First-principles data

Formula, Case, Theory, Remark, Result
an isolated pair of neutral Cs and Lu atoms, "lowest electronic state found, relative to the separate atoms", scalar-relativistic LDA, not checked against measurements, interaction energy (1.5 Å apart) 42.82 eV; interaction energy (1.6 Å apart) 29.99 eV; interaction energy (1.8 Å apart) 14.81 eV; interaction energy (2 Å apart) 7.147 eV; interaction energy (2.2 Å apart) 3.333 eV; interaction energy (2.4 Å apart) 1.412 eV
isolated neutral Sr–Tl atom pair, "lowest electronic state found, relative to the separate atoms", scalar-relativistic LDA, "not checked against measurements; lacks spin-orbit coupling, which matters here", interaction energy (3 Å apart) -0.755 eV
isolated neutral B–F atom pair, "lowest electronic state found, relative to the separate atoms", scalar-relativistic r2SCAN, not checked against measurements, interaction energy (0.05 Å apart) 9366.3 eV; interaction energy (0.07 Å apart) 6007.2 eV; interaction energy (0.1 Å apart) 3613.8 eV; interaction energy (0.125 Å apart) 2552.4 eV; interaction energy (0.15 Å apart) 1877.1 eV; interaction energy (0.2 Å apart) 1101.8 eV
isolated neutral Se–In atom pair, "lowest electronic state found, relative to the separate atoms", scalar-relativistic MP2, not checked against measurements, interaction energy (1.6 Å apart) 11.31 eV; interaction energy (1.8 Å apart) 2.564 eV; interaction energy (2 Å apart) -1.210 eV; interaction energy (2.2 Å apart) -2.584 eV
isolated neutral B–Ti atom pair, "lowest electronic state found, relative to the separate atoms", scalar-relativistic PBE0, not checked against measurements, interaction energy (0.35 Å apart) 724.1 eV; interaction energy (0.4 Å apart) 519.1 eV; interaction energy (0.45 Å apart) 385.1 eV; interaction energy (0.5 Å apart) 292.6 eV; interaction energy (0.6 Å apart) 172.3 eV; interaction energy (0.7 Å apart) 99.20 eV
isolated neutral Na–Bi atom pair, "lowest electronic state found, relative to the separate atoms", scalar-relativistic Hartree-Fock, "not checked against measurements; lacks spin-orbit coupling, which matters here", interaction energy (2.6 Å apart) 0.207 eV
an isolated pair of neutral Mn and Zr atoms, "lowest electronic state found, relative to the separate atoms", scalar-relativistic PBE0, not checked against measurements, interaction energy (0.6 Å apart) 922.5 eV; interaction energy (0.7 Å apart) 526.8 eV; interaction energy (0.8 Å apart) 293.0 eV; interaction energy (0.9 Å apart) 166.5 eV; interaction energy (1 Å apart) 96.53 eV; interaction energy (1.1 Å apart) 56.22 eV
an isolated pair of neutral Ne and Ta atoms, "lowest electronic state found, relative to the separate atoms", scalar-relativistic Hartree-Fock, "not checked against measurements; lacks spin-orbit coupling, which matters here", interaction energy (0.8 Å apart) 195.3 eV; interaction energy (0.9 Å apart) 121.8 eV; interaction energy (1 Å apart) 78.78 eV; interaction energy (1.1 Å apart) 51.91 eV; interaction energy (1.2 Å apart) 34.30 eV; interaction energy (1.3 Å apart) 22.53 eV